{"formula": "palladium(IV) fluoride (PdF₄)", "sg": "Fdd2", "xc": "PBEsol", "remark": "doubtful", "ε_s": 6}